CH3CH2CHC* dissociation into CH3CHCHC* + H* on ScSi(010) (Sc/Si termination, c < a < b setting)
functional: r2SCAN+rVV10//rev-vdW-DF2
remark: the same calculation in rev-vdW-DF2 missed its lab check; the program warned about an electronic state
activation energy (Ea) relative to the adsorbed reactant state: 0.89 eV

12-cation-layer α-Al2O3(10-10) slab (corundum, R-3c) in vacuum, reference cell for hkl: 4.8 × 4.8 × 13.0 Å, adsorbate loading per face: 2 H2O per 62 Å²
functional: r2SCAN+rVV10
remark: not checked against measurements; sensitive to the arrangement of H
magnitude of the vacuum potential step across the slab: 0.00 eV

diffusion of the Si self-interstitial along the coincidence interface of tetragonal MoSi2(110) with N-terminated TiN(111), matched at 4:9 surface cells, rotated by 0.1°, TiN strained by 0.9% and 0.6%
functional: RPBE
remark: the same calculation in r2SCAN missed its lab check; an idealized interface
migration barrier along [-111]: 0.70 eV
in-plane migration barrier perpendicular to [-111]: 0.70 eV
migration barrier along the easiest direction, referenced to bulk: 0.32 eV
migration barrier in the easiest direction minus the bulk's, plus the segregation energy: -5.12 eV

reaction Al(N(CH3)2)* + H* → Al* + HN(CH3)2* on Al-terminated RuAl(100)
functional: rev-vdW-DF2
remark: this method puts whole depositions too far uphill
ΔE_rxn (species adsorbed separately): 0.54 eV

an isolated pair of neutral V and Y atoms, lowest electronic state found, relative to the separate atoms
functional: scalar-relativistic r2SCAN
remark: not checked against measurements
V(r = 0.6 Å): 868.3 eV
V(r = 0.7 Å): 517.7 eV
V(r = 0.8 Å): 308.2 eV

tetragonal MoSi2 (molybdenum disilicide) (I4/mmm), Cl_i center
functional: PBEsol + defect scattering theory
remark: not checked against measurements; only the initial slope, as a whole at.% may add far less; may not be converged with the cell's size
direction-averaged residual resistivity per atomic percent in the dilute limit: 64.0 μΩ cm per at.%

amorphous SiO2 surface carrying 4.1 × 10¹⁴ OH/cm², band of the rock of CH2 bonded to C and N (mixed with the rock of CH3 bonded to C; the lower in wavenumber of 2 such; 3 modes per cell) at the reacting site after the step O-H* + Hf(NEtMe)4 → O-Hf(NEtMe)3* + HNEtMe, simulation cell of 1.5 nm²
functional: rev-vdW-DF2
remark: such values missed their lab check in r2SCAN+rVV10; one small patch, and a learned potential made the glass; the product may have lower forms
intensity-weighted centroid of the harmonic frequencies: 774 cm-1

adsorbate-free Rh(111), surface Rh atom (bonded to 9 Rh, and to Cl of the adsorbate; level with the adsorbate-free surface's top heavy atom; one of 3 alike) beside the adsorbed product of the step TiCl4 → TiCl3* + Cl*, θ = 1.01 nm⁻²
functional: r2SCAN+rVV10
remark: the product may have lower forms
shortest Rh–Rh bond length: 2.63 Å
largest bond length d(Rh–Rh): 2.76 Å
Rh–Cl bond length to the adsorbate: 2.44 Å

γ-TiAl(110) slab with one Ga-for-Al substitution 2.7 Å from its Al-terminated surface, Miller indices in the 4-atom cell setting
functional: rev-vdW-DF2
remark: this method missed its lab check on pure metals
energy change on replacing one aluminum atom with gallium drawn from gaseous GaH3 less 3/2 H2, the removed atom going to solid aluminum: -1.63 eV
E_seg (vs. equivalent site 5.5 Å deep, negative when this site is preferred): 0.02 eV

self-trapped holes (a peroxide at charge +2) in amorphous In2O3, on atoms within a few Å of an O site at the top of the valence band, originally bonded to In at 2.03 Å, In at 2.07 Å, In at 2.07 Å, Fermi level at the conduction band minimum, against the perfect film
functional: HSE06 (relaxed in HSE06)
remark: a learned potential made the glass; not checked against measurements, and a related check on crystals missed; one site in one model
formation energy in charge state +2: 2.12 eV
formation energy in charge state +1: 1.51 eV

wurtzite-structure Al0.75Sc0.25N with 12.5% cation-site occupancy by titanium and 4.17% charge-compensating metal-site vacancies, fully relaxed Al28Sc12Ti6N48 supercell, one special quasi-random structure
functional: r2SCAN meta-GGA
remark: the same calculation in r2SCAN+rVV10 missed its lab check
high-frequency dielectric constant perpendicular to the c axis: 5.36
high-frequency dielectric constant parallel to the c axis: 5.74

β-gallium oxide (C2/m), H_i-Li_Ga pair, Cs-symmetric center with net charge -1 at a 4-coordinated gallium position
functional: HSE06 at r2SCAN's lattice
H-O bond distance at the defect site: 0.965 Å
H···A distance (A = nearest acceptor faced by the defect H, here O): 2.266 Å
average Li–O bond length over 2 bonds to the defect Li: 1.813 Å

a vacancy of N at the 180° domain wall on (10-10) in wurtzite AlN, the zigzag inversion boundary IDB*, at +4% biaxial strain across the polar axis, charge +1, one defect per 94 Å² of wall, wall moving held flat
functional: LDA on r2SCAN+rVV10 geometries
remark: not checked against measurements
domain-wall motion barrier without the defect, for the same wall area: 1.817 eV

reduced-density amorphous InGaZnO4 (ρ = 5.24 g cm⁻³), O atom (bonded to 1 Ga and 2 Zn; 3.54 Å from the defect) at interstitial H (charge +1; as a hydroxyl; nearest metals Ga at 2.4 Å, Ga at 2.5 Å, Zn at 2.9 Å, Zn at 3.1 Å and Ga at 3.2 Å)
functional: r2SCAN meta-GGA
remark: not checked against measurements; a learned potential made the glass; without the cell's charged background, about 0.2 eV higher per unit of positive charge; with the core hole its sign may differ
O 1s BE shift (initial state only) vs. mean O BE of the defect-free film: -0.61 eV
O 1s BE shift (initial state only, same atom, defective minus pristine): 0.33 eV

clean Si(001)-2×1, with its top layer of Ge, reaction GaCH3(g) → GaCH3* (adsorption of a growth species), 2.36 nm² cell
functional: rev-vdW-DF2//r2SCAN+rVV10
remark: not checked against measurements
adsorption energy (negative if bound): -1.91 eV

gaseous NiMe2, name: dimethylnickel
functional: binary-encounter-Bethe (BEB) theory on Hartree-Fock orbitals with an ωB97M-V threshold
remark: not checked against measurements; its ionization threshold is unsure; Hartree-Fock's electronic state may differ from DFT's; a ground state's spin is unsure
total electron ionization cross section at 10 eV: 0.114 Å²
total electron ionization cross section at 12 eV: 0.489 Å²
total electron ionization cross section at 15 eV: 1.41 Å²
total electron ionization cross section at 20 eV: 3.48 Å²
total electron ionization cross section at 30 eV: 6.37 Å²
total electron ionization cross section at 50 eV: 8.76 Å²

amorphous multicomponent oxide with In, Ga and Zn cations in a mole ratio of 5:1:3, In atom (bonded to 6 O; 3.05 Å from the defect) at interstitial H (charge +1; as a hydroxyl; nearest metals In at 2.5 Å, In at 2.5 Å, In at 3.0 Å, In at 3.0 Å and In at 3.0 Å)
functional: HSE06 on r2SCAN geometries
remark: such values missed their lab check, which had only other elements; a learned potential made the glass
nuclear quadrupole interaction constant C_Q(¹¹⁵In): -219 MHz

a-InZnO (In:Zn = 1:1), In atom (bonded to 5 O; 2.73 Å from the defect) at interstitial H (charge +1; as a hydroxyl; nearest metals In at 2.5 Å, In at 2.7 Å, In at 2.7 Å, Zn at 2.8 Å and Zn at 2.9 Å)
functional: r2SCAN meta-GGA
remark: such values missed their lab check, which had only other elements; a learned potential made the glass; includes a lasting rearrangement of the glass; the sign means little, as η is near 1
nuclear quadrupole interaction constant C_Q(¹¹⁵In): -217 MHz
EFG asymmetry parameter η: 0.91

the gas-phase reaction [GaCl2(OAc)]2 → 2 GaCl2(OAc)
functional: a collision-limit estimate on PBE0-D3(BJ)
remark: not checked against measurements
upper bound on log10(k∞/s⁻¹) at 200 °C: 9.3
upper bound on log10(k∞/s⁻¹) at 300 °C: 11.3
upper bound on log10(k∞/s⁻¹) at 400 °C: 12.7

HfO2:Be (Pca2₁, 3.12% cation-site substitution, 1.56% of O sites vacant for charge balance), (001) thin film under -2% epitaxial strain, equal biaxial, one Hf31BeO63 SQS supercell, single-domain, Cartesian 1 along the longest lattice vector of the polar cell, 3 along +P with fluorite as the zero of polarization
functional: r2SCAN+rVV10
frozen-ion piezoelectric stress coefficient e33: 0.64 C m⁻²
e33 (internal-strain contribution): -1.72 C m⁻²
clamped-ion elastic stiffness constant c33: 471 GPa

porous OSG low-k dielectric (SiCOH) with Si:CH3 = 3:2 (represented by Si27C18O45H54), one H2 molecule, at the bottleneck of one simulation cell, centered 2.56 Å from the nearest atom of the unperturbed glass, shortest guest–host contact H···H 2.64 Å
functional: r2SCAN+rVV10
remark: the glass is a bond-switching model
jump length across the barrier: 2.7 Å
maximum net displacement of a glass atom in the jump over the barrier: 0.1 Å
Em of that single hop from its higher-energy site (coarser settings): 0.02 eV
single-jump Ea from the more stable side (coarser settings): 0.03 eV

hexagonal BeO (beryllium oxide) (P6_3mc), deformation-type intrinsic stacking fault (I2) on (0001), 3% tensile strain normal to the plane, including the work done against the constant normal stress, periodic repeat of 50 Å
functional: r2SCAN meta-GGA
remark: not checked against measurements
calculated band gap reduction: 0.066 eV
ΔEv relative to the perfect crystal: 0.045 eV
E_CBM − E_CBM(perfect crystal): -0.021 eV

amorphous In-Ga-Zn oxide (In:Ga:Zn = 3:2:1), O atom (bonded to 2 In and 1 Ga; 3.34 Å from the defect) at interstitial H (charge -1; as a hydroxyl; nearest metals Zn at 2.3 Å, Ga at 2.5 Å, In at 2.7 Å, In at 2.7 Å and In at 2.7 Å)
functional: LAK on r2SCAN geometries
remark: such values missed their lab check; a learned potential made the glass; it may ionize in a larger cell; metals trap two of the electrons, and in HSE06 such forms are almost never as stable as charge +1; includes a lasting rearrangement of the glass
electric quadrupole coupling constant C_Q of the O-17 nucleus: 4.99 MHz

Ru(0001) with one hcp-bound O atom per four top-layer Ru atoms (2×2 periodicity), surface O atom (bonded to 3 Ru, and to Mo of the adsorbate; 0.1 Å above the adsorbate-free surface's top heavy atom) beside reacted MoOCl4 (split into Cl3MoO (on O and Ru) and Cl (on Ru)), θ = 0.99 nm⁻²
functional: r2SCAN on r2SCAN+rVV10 geometries
remark: other products may be lower
ground-state QTAIM charge of O: -0.95 e
Bader charge of O with the core hole (hole charge included): -0.69 e